Computed values

Formula; Symmetry; Functional; BSE refractive index at 589 nm
SnSi5C6; P31m; G0W0+BSE; 2.750